Computed values

According to r2SCAN, a pair made of substitutional Si on the Hf site and an O vacancy in HZO in Pc (alloy in an ordered configuration) (remark: some electrons of Si_Hf(-2) may be the host's own) has a complex binding energy (> 0 is attractive) for Si<sub>Hf</sub><sup>2-</sup> + V<sub>O</sub><sup>0</sup> ⇌ (Si<sub>Hf</sub>-V<sub>O</sub>)<sup>2-</sup> of 1.09 eV.
According to r2SCAN, a pair made of substitutional La on the Zr site and substitutional Ta on the Zr site in monoclinic zirconia (remark: the host may rearrange around La_Zr–Ta_Zr(+2); the host may rearrange around La_Zr(+1)) has a complex binding energy (> 0 is attractive) for La<sub>Zr</sub><sup>+</sup> + Ta<sub>Zr</sub><sup>+</sup> ⇌ (La<sub>Zr</sub>-Ta<sub>Zr</sub>)<sup>2+</sup> of -0.02 eV.
According to HSE06, a pair made of a C vacancy and a Si vacancy in 4H-silicon carbide (remark: v_Si can rearrange into a lower defect) has a complex binding energy (> 0 is attractive) for p-type limit, E<sub>F</sub> = E<sub>v</sub> of 1.97 eV, a complex binding energy (> 0 is attractive) for E<sub>F</sub> = E<sub>v</sub> + E<sub>g</sub>/2 of 3.81 eV and a complex binding energy (> 0 is attractive) for neutral pair from neutral constituents of 4.36 eV.
According to HSE06, a vacancy of F next to interstitial H in CaF2 in Fm-3m (remark: the atom fills the vacancy) has a complex binding energy (> 0 is attractive) for V<sub>F</sub><sup>+</sup> + H<sub>i</sub><sup>-</sup> ⇌ (V<sub>F</sub>-H<sub>i</sub>)<sup>0</sup> of 2.30 eV.
According to r2SCAN, a pair made of substitutional C on the O site and substitutional Sr on the Hf site in monoclinic hafnium oxide in P2<sub>1</sub>/c has a complex binding energy (> 0 is attractive) for C<sub>O</sub><sup>4+</sup> + Sr<sub>Hf</sub><sup>2-</sup> ⇌ (C<sub>O</sub>-Sr<sub>Hf</sub>)<sup>2+</sup> of 2.72 eV, a complex binding energy (> 0 is attractive) for C<sub>O</sub><sup>+</sup> + Sr<sub>Hf</sub><sup>2-</sup> ⇌ (C<sub>O</sub>-Sr<sub>Hf</sub>)<sup>-</sup> of 1.17 eV, a complex binding energy (> 0 is attractive) for C<sub>O</sub><sup>0</sup> + Sr<sub>Hf</sub><sup>2-</sup> ⇌ (C<sub>O</sub>-Sr<sub>Hf</sub>)<sup>2-</sup> of 0.61 eV, a complex binding energy (> 0 is attractive) for C<sub>O</sub><sup>-</sup> + Sr<sub>Hf</sub><sup>2-</sup> ⇌ (C<sub>O</sub>-Sr<sub>Hf</sub>)<sup>3-</sup> of -0.47 eV and a complex binding energy (> 0 is attractive) for C<sub>O</sub><sup>2-</sup> + Sr<sub>Hf</sub><sup>2-</sup> ⇌ (C<sub>O</sub>-Sr<sub>Hf</sub>)<sup>4-</sup> of -1.68 eV.
According to HSE06, a pair made of substitutional N on the O site and interstitial Cu in α-alumina (remark: N_O–Cu_i(+5) may not be converged; N_O(+4) may not be converged) has a complex binding energy (> 0 is attractive) for p-type limit, E<sub>F</sub> = E<sub>v</sub> of -2.64 eV.
At the HSE06 level, Hf on In's site next to interstitial H in InGaZnO4 in P2/m (an ordered alloy) shows a complex binding energy (> 0 is attractive) for Hf<sub>In</sub><sup>+</sup> + H<sub>i</sub><sup>+</sup> ⇌ (Hf<sub>In</sub>-H<sub>i</sub>)<sup>2+</sup> of -0.04 eV.
According to HSE06, a pair made of substitutional Hf on the Si site and interstitial K in alpha-quartz silica (remark: the host may rearrange around Hf_Si–K_i(-1); the host may rearrange around K_i(-1)) has a complex binding energy (> 0 is attractive) for n-type limit, E<sub>F</sub> = E<sub>c</sub> of 0.72 eV.